DFT results

## *CH$_3$CCHC → *CH$_2$CCHC + *H over Co(0001)
harmonic transition-state theory on r²SCAN+rVV10//rev-vdW-DF2 results
remark: the same calculation in rev-vdW-DF2 missed its lab check on barriers
log10 of the rate constant of the forward reaction in s⁻¹ at 200 °C: 7.8
log10 of the rate constant of the forward reaction in s⁻¹ at 300 °C: 8.6
log10 of the rate constant of the forward reaction in s⁻¹ at 400 °C: 9.2
log10 of the backward rate constant in site⁻¹ s⁻¹ at 300 °C and unit coverages: 8.5

## the reaction MoOCl4* → MoCl4* + O* on Mo(110) precovered with 8.0 Cl per nm², 1.12 nm² cell
harmonic transition-state theory on rev-vdW-DF2 results
remark: this method missed its lab check on clean surfaces' barriers; the layer rearranges into a higher form than its reference, and a lower one may exist; an adsorbed state may be short-lived; may be too fast, as any rise to the separated fragments isn't counted
log10 of the rate constant of the forward reaction in s⁻¹ at 200 °C: 8.4
log10 of the rate constant of the forward reaction in s⁻¹ at 300 °C: 9.3
log10 of the rate constant of the forward reaction in s⁻¹ at 400 °C: 9.9

## CH$_3$CO* + O* → CH$_2$CO* + OH* on Ir(211)
harmonic transition-state theory on RPBE//rev-vdW-DF2 results
remark: the barrier may be too low, as DFT didn't follow the whole path
200 °C forward rate constant per site at unit coverages, log10(k/s⁻¹): -8.4
300 °C forward rate constant per site at unit coverages, log10(k/s⁻¹): -4.9
400 °C forward rate constant per site at unit coverages, log10(k/s⁻¹): -2.5
log10 of the backward rate constant in site⁻¹ s⁻¹ at 300 °C and unit coverages: -1.9

## the reaction Ru(dmbd)(CO)3* + O* → Ru(dmbd)(CO)2* + CO2* on Ru(0001) precovered with 5.0 O per nm², 1.59 nm² cell, dmbd: 2,3-dimethylbutadiene
harmonic transition-state theory on r²SCAN+rVV10//rev-vdW-DF2 results
remark: the same calculation in rev-vdW-DF2 missed its lab check on clean surfaces' barriers; only an estimate, as no saddle converged; may be too fast, as any rise to the separated fragments isn't counted
200 °C forward rate constant per site at unit coverages, log10(k/s⁻¹): -7.7
300 °C forward rate constant per site at unit coverages, log10(k/s⁻¹): -3.9
400 °C forward rate constant per site at unit coverages, log10(k/s⁻¹): -1.2

## reaction Al(N(CH3)2)3* + Ni(tmeda)Cl2* → Al(N(CH3)2)3Cl* + Ni(tmeda)Cl* on Al/Ni-terminated NiAl(110), tmeda: tetramethylethylenediamine
harmonic transition-state theory on rev-vdW-DF2 results
remark: this method missed its lab check on barriers; only an estimate, as no saddle converged
200 °C forward rate constant per site at unit coverages, log10(k/s⁻¹): 7.6
300 °C forward rate constant per site at unit coverages, log10(k/s⁻¹): 8.4
400 °C forward rate constant per site at unit coverages, log10(k/s⁻¹): 8.9
log10 of the backward rate constant in site⁻¹ s⁻¹ at 300 °C and unit coverages: 3.6

## Al–amidinate cleavage on Al/Rh-terminated RhAl(110) (Al(CH$_3$CH(CH$_2$)CH$_3$)2(Me-amd)* → Al(CH$_3$CH(CH$_2$)CH$_3$)2* + Me-amd*), Me-amd: N,N'-dimethylacetamidinate
harmonic transition-state theory on rev-vdW-DF2 results
remark: this method missed its lab check on barriers
log10 of the rate constant of the forward reaction in s⁻¹ at 200 °C: 11.2
log10 of the rate constant of the forward reaction in s⁻¹ at 300 °C: 11.6
log10 of the rate constant of the forward reaction in s⁻¹ at 400 °C: 11.8
log10 of the backward rate constant in site⁻¹ s⁻¹ at 300 °C and unit coverages: 8.0
log10 of the probability of reaction per surface impingement from the gas at 300 °C: 0.0

## elementary step CH$_2$CHCHC* → CHCHCHC* + H* on the Al-terminated (110) surface of γ-TiAl
harmonic transition-state theory on r²SCAN+rVV10//rev-vdW-DF2 results
remark: the same calculation in rev-vdW-DF2 missed its lab check on barriers; the slab's lower magnetic state isn't used
log10 of the rate constant of the forward reaction in s⁻¹ at 200 °C: 7.8
log10 of the rate constant of the forward reaction in s⁻¹ at 300 °C: 8.7
log10 of the rate constant of the forward reaction in s⁻¹ at 400 °C: 9.4
log10 of the backward rate constant in site⁻¹ s⁻¹ at 300 °C and unit coverages: 0.9

## decomposition SiCl$_3$I* → SiCl$_2$I* + Cl* over Si-terminated IrSi(011), indexed with b < a < c
harmonic transition-state theory on r²SCAN+rVV10//rev-vdW-DF2 results
remark: the same calculation in rev-vdW-DF2 missed its lab check on barriers; further bonds break past the saddle
log10 of the rate constant of the forward reaction in s⁻¹ at 200 °C: 5.3
log10 of the rate constant of the forward reaction in s⁻¹ at 300 °C: 6.6
log10 of the rate constant of the forward reaction in s⁻¹ at 400 °C: 7.5
log10 of the backward rate constant in site⁻¹ s⁻¹ at 300 °C and unit coverages: -10.9
log10 of the probability of reaction per surface impingement from the gas at 300 °C: -4.4

## SiBrN(CH$_3$)$_2$* → SiN(CH$_3$)$_2$* + Br* on Si-terminated TiSi(210) (b < c < a)
harmonic transition-state theory on r²SCAN+rVV10//rev-vdW-DF2 results
remark: the same calculation in rev-vdW-DF2 missed its lab check on barriers
log10 of the rate constant of the forward reaction in s⁻¹ at 200 °C: 11.7
log10 of the rate constant of the forward reaction in s⁻¹ at 300 °C: 11.9
log10 of the rate constant of the forward reaction in s⁻¹ at 400 °C: 12.0
log10 of the backward rate constant in site⁻¹ s⁻¹ at 300 °C and unit coverages: 11.5

## CNH$_2$* → CNH* + H* on C49 TiSi$_2$(021) (Si-terminated, a < c < b setting)
harmonic transition-state theory on rev-vdW-DF2 results
remark: this method missed its lab check on barriers
log10 of the rate constant of the forward reaction in s⁻¹ at 200 °C: 4.3
log10 of the rate constant of the forward reaction in s⁻¹ at 300 °C: 5.9
log10 of the rate constant of the forward reaction in s⁻¹ at 400 °C: 7.1
log10 of the backward rate constant in site⁻¹ s⁻¹ at 300 °C and unit coverages: 3.2

## PtSi(011) surface step from SiH$_4$* + F* to SiH$_3$* + HF* (terminating layer Si, crystal axes b < a < c)
harmonic transition-state theory on optB88-vdW//rev-vdW-DF2 results
remark: the same calculation in rev-vdW-DF2 missed its lab check on barriers
200 °C forward rate constant per site at unit coverages, log10(k/s⁻¹): -8.6
300 °C forward rate constant per site at unit coverages, log10(k/s⁻¹): -5.1
400 °C forward rate constant per site at unit coverages, log10(k/s⁻¹): -2.6
log10 of the backward rate constant in site⁻¹ s⁻¹ at 300 °C and unit coverages: 3.5

## *WCl$_6$ → *WCl$_5$ + *Cl over W(110)
harmonic transition-state theory on r²SCAN+rVV10//rev-vdW-DF2 results
remark: the same calculation in rev-vdW-DF2 missed its lab check on barriers; it probably has a faster way to split
log10 of the rate constant of the forward reaction in s⁻¹ at 200 °C: 11.4
log10 of the rate constant of the forward reaction in s⁻¹ at 300 °C: 11.7
log10 of the rate constant of the forward reaction in s⁻¹ at 400 °C: 11.8
log10 of the backward rate constant in site⁻¹ s⁻¹ at 300 °C and unit coverages: -23.5
log10 of the probability of reaction per surface impingement from the gas at 300 °C: 0.0

## the reaction Mo(CH3C(CH2)(CH3)N)((CH3)3CN)(N(CH3)2)2* → Mo((CH3)3CN)(N(CH3)2)2* + CH3C(CH2)(CH3)N* on Si-terminated tetragonal MoSi2(112)
harmonic transition-state theory on RPBE//rev-vdW-DF2 results
remark: the barrier may be far too high, as the path may not begin at the reactant's lowest pose
log10 of the rate constant of the forward reaction in s⁻¹ at 200 °C: -9.7
log10 of the rate constant of the forward reaction in s⁻¹ at 300 °C: -5.9
log10 of the rate constant of the forward reaction in s⁻¹ at 400 °C: -3.2

## *CH$_3$CCH → *CH$_3$CC + *H over Cu(111)
harmonic transition-state theory on r²SCAN+rVV10//rev-vdW-DF2 results
remark: the same calculation in rev-vdW-DF2 missed its lab check on barriers
log10 of the rate constant of the forward reaction in s⁻¹ at 200 °C: -2.0
log10 of the rate constant of the forward reaction in s⁻¹ at 300 °C: 0.9
log10 of the rate constant of the forward reaction in s⁻¹ at 400 °C: 3.0
log10 of the backward rate constant in site⁻¹ s⁻¹ at 300 °C and unit coverages: 3.1
log10 of the probability of reaction per surface impingement from the gas at 300 °C: -0.6

## CHCHCH* → C$_2$H$_2$* + CH* on Ni/Si-terminated NiSi(111)
harmonic transition-state theory on optB88-vdW//rev-vdW-DF2 results
remark: the same calculation in rev-vdW-DF2 missed its lab check on barriers; a much lower path may exist
log10 of the rate constant of the forward reaction in s⁻¹ at 200 °C: -4.2
log10 of the rate constant of the forward reaction in s⁻¹ at 300 °C: -1.2
log10 of the rate constant of the forward reaction in s⁻¹ at 400 °C: 0.9
log10 of the backward rate constant in site⁻¹ s⁻¹ at 300 °C and unit coverages: 0.7

## reaction AlH3(N(CH3)3)* → AlH3* + N(CH3)3* on Al-terminated θ-CuAl2(001) precovered with 1.1 acac per nm², 1.83 nm² cell, acac: acetylacetonate
harmonic transition-state theory on RPBE//rev-vdW-DF2 results
remark: only an estimate, as no saddle converged; may be too fast, as any rise to the separated fragments isn't counted
log10 of the rate constant of the forward reaction in s⁻¹ at 200 °C: 7.0
log10 of the rate constant of the forward reaction in s⁻¹ at 300 °C: 8.1
log10 of the rate constant of the forward reaction in s⁻¹ at 400 °C: 8.9
log₁₀ of the reaction probability per gas-surface collision at 300 °C, without blocking by the layer: -3.5